Simulation summary

Q: What does GGA-PBEsol give for tetragonal CdSnPbSe₃ in I4mm (at 4 GPa)?
A: The DOS within ~0.2 eV of EF is 0.090 states/eV per atom.

Q: What does rev-vdW-DF2 give for monoclinic SnSi₃C₂Ge₂ in Pm (at 20 GPa)?
A: The DOS within ~0.2 eV of EF is 0.207 states/eV per atom.

Task: estimate the rev-vdW-DF2 result for rhombohedral SnPbSe₃ in R3m.
Answer: DOS within ~0.2 eV of EF 0.286 states/eV per atom

Task: estimate the GGA-PBEsol result for an ultrathin sheet of FeCuCl₄.
Answer: DOS within ~0.2 eV of EF 0.527 states/eV per atom, spin polarization P close to the Fermi level -94.28 % and largest local spin magnetic moment μ_spin 3.613 μ_B

Task: estimate the GGA-PBE result for tetragonal Ga₈Zr in I4/mmm.
Answer: DOS within ~0.2 eV of EF 0.565 states/eV per atom

Task: estimate the GGA-PBEsol result for rhombohedral HfSi₄CGe₄ in R3m (at 5 GPa).
Answer: DOS within ~0.2 eV of EF 0.393 states/eV per atom

Q: What does revPBE give for hexagonal CoTiSi in P6̄2m?
A: The DOS within ~0.2 eV of EF is 0.750 states/eV per atom.

Task: estimate the SCAN result for hexagonal Li₂Ba in P6/mmm.
Answer: DOS within ~0.2 eV of EF 0.712 states/eV per atom and ⟨vF⟩ 4.622 10⁵ m/s

Q: What does rSCAN give for monoclinic Mo₂As₃ in C2/m?
A: The DOS within ~0.2 eV of EF is 0.373 states/eV per atom.

Q: What does DFT-LDA give for cubic Cu₄NbTi in F4̄3m (+2% biaxial strain parallel to (001))?
A: The DOS within ~0.2 eV of EF is 1.665 states/eV per atom, the ΔE vs. the undeformed cell is 6.877 meV per atom and the mean in-plane stress σ∥ (positive = tensile) is 4.322 GPa.

Q: What does GGA-PBE give for monoclinic Cr₃Se₄ (uniaxially strained by +2% along [010], zero transverse strain)?
A: The DOS within ~0.2 eV of EF is 0.321 states/eV per atom, the spin polarization P close to the Fermi level is 91.71 %, the largest local spin magnetic moment μ_spin is 3.402 μ_B, the ΔE vs. the undeformed cell is 2.654 meV per atom and the σ (uniaxial, tension positive) is 2.221 GPa.
When unstrained Cr3Se4 (C2/m) is measured, the ordered moment is 3 μB (for Cr, 4.2 K, Cr II site).

Q: What does GGA-PBE give for tetragonal PbMgCa₂Ge₂ in P4̄m2 (remark: doubtful)?
A: The DOS within ~0.2 eV of EF is 0.197 states/eV per atom.